| formula | symmetry | case | functional | remark | result |
|---|---|---|---|---|---|
| Ag2GeMgSe4 | #40 | - | PET-MAD-S 1.6 (machine-learned potential) | - | volume 25.9 Å³/atom |
| C2H8IN | #12 | at 1.5 GPa | r2SCAN+D3(BJ) | - | mean electron mass 0.79 m_e |
| Mg3Nb2S8 | #12 | - | SevenNet-l3i5 (machine-learned potential) | without LO-TO splitting | top optical phonon 424 cm-1 |
| SeTe7Zn8 | #25 | - | MACE-MPA-0 (machine-learned potential) | - | volume 29.1 Å³/atom |